Calculated properties

compound; space group; system; method; result
α-aluminum oxide; R-3c; P substitutional on Al; DD-RSH-CAM; "nearest-neighbour P–O distance, charge state -3 1.85 Å; off-center distance of the P dopant, charge state -3 0.83 Å; nearest-neighbour P–O distance, charge state -4 1.70 Å; off-center distance of the P dopant, charge state -4 1.29 Å"
bixbyite indium(III) oxide; -; P substitutional on In, on the 24d site with 6 O neighbours at a mean 2.19 Å; DD-RSH-CAM; "nearest-neighbour P–O distance, charge state +2 1.53 Å; off-center distance of the P dopant, charge state +2 0.46 Å"
wurtzite beryllium oxide; -; P substitutional on O; r²SCAN; "nearest-neighbour P–O distance, charge state +5 1.61 Å; off-center distance of the P dopant, charge state +5 1.36 Å; nearest-neighbour P–O distance, charge state +2 1.76 Å; off-center distance of the P dopant, charge state +2 0.42 Å; nearest-neighbour P–Be distance, charge state +1 1.92 Å; off-center distance of the P dopant, charge state +1 0.29 Å"
ferroelectric lithium tantalate; -; P substitutional on O; HSE06; "nearest-neighbour P–O distance, charge state +7 1.53 Å; off-center distance of the P dopant, charge state +7 2.08 Å; nearest-neighbour P–O distance, charge state +5 1.52 Å; off-center distance of the P dopant, charge state +5 1.41 Å; nearest-neighbour P–O distance, charge state +3 1.62 Å; off-center distance of the P dopant, charge state +3 1.37 Å"
ferroelectric LiNbO3; R3c; P on O's site; DD-RSH-CAM; "nearest-neighbour P–O distance, charge state +5 1.50 Å; off-center distance of the P dopant, charge state +5 1.46 Å; nearest-neighbour P–O distance, charge state +3 1.60 Å; off-center distance of the P dopant, charge state +3 1.42 Å; nearest-neighbour P–Nb distance, charge state -1 2.25 Å; off-center distance of the P dopant, charge state -1 0.40 Å"